Simulation summary

LAK with a full core hole on r2SCAN geometries predicts that the O atom (of those within 4 Å) whose 1s level changes most at an O vacancy (charge +2) in amorphous In-Ga-Zn oxide (In:Ga:Zn = 2:1:2) (remark: such values missed their lab check; a learned potential made the glass; some sites include a lasting rearrangement of the glass) has a 1σ dispersion of the change in X-ray absorption centroid position at the oxygen K edge over 31 sites of 0.26 eV, a 3-site average of the K-edge NEXAFS centroid shift for O bonded to 2 In and 1 Ga, with respect to the same atom in the defect-free cell of 0.03 eV, a shift of the O K-edge absorption centroid relative to the same atom without the defect, mean over the 5 sites bonded to 2 In, 1 Ga and 1 Zn of -0.25 eV, a 3-site average of the K-edge NEXAFS centroid shift for O bonded to 2 In and 2 Zn, with respect to the same atom in the defect-free cell of -0.24 eV, a 3-site average of the K-edge NEXAFS centroid shift for O bonded to 3 In and 1 Zn, with respect to the same atom in the defect-free cell of -0.16 eV and a shift of the O K-edge absorption centroid relative to the same atom without the defect, mean over the 4 sites bonded to 1 In, 1 Ga and 1 Zn of 0.12 eV.